formula  symmetry  theory  highest magnetic moment on any atom [μ_B]  saturation magnetic polarisation Js [T]  absolute spin polarisation at the Fermi level [%]  magnetic energy difference ΔE = E_other − EFM (lowest-energy other order) [meV per magnetic atom]
V₂Ru₃Si  P3̄m1  r2SCAN  0.70  0.00  0.00  -18
Fe₁₅GaGe₄  P4/mmm  r2SCAN  2.74  1.82  18  45
GdPtZn₂  Cmcm  r2SCAN  7.08  1.16  14  5
Zr3CoSi3  C2/m  r2SCAN  0.93  0.00  0.00  -13